Calculated properties

Compound & Symmetry & Case & Functional & Remark & Result \\
\hline
ZrTi3CrN5 & I4mm & - & AM05 & - & density of states within about 0.2 eV of the Fermi energy 0.387 states/eV per atom; spin polarization P close to the Fermi level -10.41 %; largest atomic spin magnetic moment 2.432 Bohr magnetons \\
In2GaSe3 & Immm & on the lattice of In2GaTe3 & PBE & - & density of states within about 0.2 eV of the Fermi energy 0.413 states/eV per atom \\
DyScTe2 & R-3m & - & PBE & - & density of states within about 0.2 eV of the Fermi energy 4.310 states/eV per atom; Fermi velocity averaged over the Fermi surface 0.613 10⁵ m/s; spin polarization P close to the Fermi level -88.23 %; largest atomic spin magnetic moment 4.493 Bohr magnetons \\
FeCoPtNi & Pmmm & - & PBE & - & density of states within about 0.2 eV of the Fermi energy 0.713 states/eV per atom; Fermi velocity averaged over the Fermi surface 3.672 10⁵ m/s; spin polarization P close to the Fermi level -49.07 %; largest atomic spin magnetic moment 2.900 Bohr magnetons \\
Ti3HfCN3 & Amm2 & +1.5% biaxial strain in the (100) plane & PBE & - & density of states within about 0.2 eV of the Fermi energy 0.380 states/eV per atom; elastic strain energy 7.434 meV atom⁻¹; average in-plane normal stress (+ tensile, − compressive) 7.678 GPa \\
TaAg & P4/nmm & +4.5% shear strain between [110] and [001] & optB88-vdW & - & density of states within about 0.2 eV of the Fermi energy 0.801 states/eV per atom; Fermi velocity averaged over the Fermi surface 4.143 10⁵ m/s; elastic strain energy 9.278 meV atom⁻¹; shearing stress 3.572 GPa \\
MnP-type NiSi & Pnma & +1.2% biaxial strain in the (001) plane & PBEsol & - & density of states within about 0.2 eV of the Fermi energy 0.245 states/eV per atom; elastic strain energy 3.004 meV atom⁻¹; average in-plane normal stress (+ tensile, − compressive) 3.523 GPa \\
Fe4PtNi3 & Cmmm & +1% uniaxial strain along [010] & PBE & - & density of states within about 0.2 eV of the Fermi energy 0.626 states/eV per atom; spin polarization P close to the Fermi level -45.98 %; largest atomic spin magnetic moment 2.722 Bohr magnetons; elastic strain energy 0.773 meV atom⁻¹; uniaxial stress (tension positive) 2.024 GPa \\
Pt3Pd3GeSi2 & Amm2 & - & rSCAN & - & density of states within about 0.2 eV of the Fermi energy 0.199 states/eV per atom \\
cubic lanthanum titanium trioxide & Pm-3m & - & r2SCAN & - & density of states within about 0.2 eV of the Fermi energy 0.412 states/eV per atom \\
CaZrPd4Bi2 & R-3m & at 2 GPa & PBEsol & - & density of states within about 0.2 eV of the Fermi energy 0.258 states/eV per atom \\
Fe3Co2Ni & P4/mmm & -1.2% biaxial strain in the (001) plane & PBEsol & - & density of states within about 0.2 eV of the Fermi energy 1.063 states/eV per atom; spin polarization P close to the Fermi level -72.96 %; largest atomic spin magnetic moment 2.712 Bohr magnetons; elastic strain energy 1.634 meV atom⁻¹; average in-plane normal stress (+ tensile, − compressive) -1.410 GPa \\
PtCo3Ge2Si2 & Pm & -2% uniaxial strain along [001] & WC & - & density of states within about 0.2 eV of the Fermi energy 0.467 states/eV per atom \\
NbMoN2 & P-6m2 & at 7.5 GPa & rSCAN & - & density of states within about 0.2 eV of the Fermi energy 0.374 states/eV per atom \\
ordered Ta0.5Nb0.5N & Pmm2 & +3% biaxial strain in the (001) plane & PBEsol & - & density of states within about 0.2 eV of the Fermi energy 0.052 states/eV per atom; elastic strain energy 44.05 meV atom⁻¹; average in-plane normal stress (+ tensile, − compressive) 21.20 GPa \\
TiPtS2Se2 & P-3m1 & +3% biaxial strain in the (0001) plane & GFN1-xTB (tight binding) & doubtful: it relaxed to a cell whose proportions differ from the given one's by over 8% & density of states within about 0.2 eV of the Fermi energy 0.825 states/eV per atom; elastic strain energy 10.14 meV atom⁻¹; average in-plane normal stress (+ tensile, − compressive) 3.006 GPa \\
MoMn3Zn4 & P4/mmm & - & PBE & - & density of states within about 0.2 eV of the Fermi energy 0.539 states/eV per atom; spin polarization P close to the Fermi level -9.64 %; largest atomic spin magnetic moment 3.112 Bohr magnetons \\
TiTaAlC & P-6m2 & - & LAK & - & density of states within about 0.2 eV of the Fermi energy 0.321 states/eV per atom \\
NiAl3 (nickel trialuminide) & I4/mmm & - & PBEsol & - & density of states within about 0.2 eV of the Fermi energy 0.502 states/eV per atom; Fermi velocity averaged over the Fermi surface 6.888 10⁵ m/s \\
Ta2W & Fmmm & +1.5% uniaxial strain along [100], other dimensions held & PBEsol & - & density of states within about 0.2 eV of the Fermi energy 0.929 states/eV per atom; Fermi velocity averaged over the Fermi surface 5.567 10⁵ m/s; elastic strain energy 4.020 meV atom⁻¹; uniaxial stress (tension positive) 5.119 GPa \\
SrSc2PbO6 & P4/mmm & at 2 GPa & PBEsol & - & density of states within about 0.2 eV of the Fermi energy 0.970 states/eV per atom \\
La2VMoN4 & P-6m2 & +2% biaxial strain in the (0001) plane & PBE & - & density of states within about 0.2 eV of the Fermi energy 0.440 states/eV per atom; elastic strain energy 6.417 meV atom⁻¹; average in-plane normal stress (+ tensile, − compressive) 3.884 GPa \\
GaB4As5 & R3m & - & rev-vdW-DF2 & - & density of states within about 0.2 eV of the Fermi energy 0.071 states/eV per atom \\
Cu6InSn & P4/mmm & - & PBE+D3(BJ) & - & density of states within about 0.2 eV of the Fermi energy 0.292 states/eV per atom \\
PdGeO2 & R-3m & -1.2% biaxial strain in the (0001) plane & vdW-DF-cx & - & density of states within about 0.2 eV of the Fermi energy 0.648 states/eV per atom; Fermi velocity averaged over the Fermi surface 2.319 10⁵ m/s \\
Bi2CoAlO6 & P4/mmm & - & PBE & doubtful & density of states within about 0.2 eV of the Fermi energy 0.170 states/eV per atom; spin polarization P close to the Fermi level -5.89 %; largest atomic spin magnetic moment 0.122 Bohr magnetons \\
GaSb (gallium antimonide) & Pm-3m & - & PW91 & - & density of states within about 0.2 eV of the Fermi energy 0.520 states/eV per atom \\
Ta2Nb2CN3 & Cm & +1.5% uniaxial strain along [100] & r2SCAN & - & density of states within about 0.2 eV of the Fermi energy 0.300 states/eV per atom; elastic strain energy 2.261 meV atom⁻¹; uniaxial stress (tension positive) 4.282 GPa \\
C15b MgCu4Sn & - & -2% uniaxial strain along [110] & r2SCAN & - & density of states within about 0.2 eV of the Fermi energy 0.144 states/eV per atom; elastic strain energy 3.382 meV atom⁻¹; uniaxial stress (tension positive) -3.630 GPa \\
RuCd2Al & Pm & - & PBEsol & - & density of states within about 0.2 eV of the Fermi energy 0.698 states/eV per atom \\
1T-titanium ditelluride & P-3m1 & - & LDA & - & density of states within about 0.2 eV of the Fermi energy 0.469 states/eV per atom; Fermi velocity averaged over the Fermi surface 4.695 10⁵ m/s \\
B2 ScRu & Pm-3m & -1.5% uniaxial strain along [110] & PBE & - & density of states within about 0.2 eV of the Fermi energy 0.930 states/eV per atom; Fermi velocity averaged over the Fermi surface 5.133 10⁵ m/s; elastic strain energy 1.581 meV atom⁻¹; uniaxial stress (tension positive) -2.064 GPa \\